Calculated properties

Compound; Space group; System; Functional; Remark; Ru impurity formation energy in the Rh-rich limit, referenced to bulk Ru [eV]; Ru impurity formation energy in the Si-rich limit, referenced to bulk Ru [eV]
RhSi; Pnma; Ru dopant on a Rh site (Ru_Rh), chemical potentials bounded by the elemental phases or spontaneous vacancy formation, competing compounds not considered; PBEsol on r²SCAN geometries; not checked against measurements; 0.51; -1.26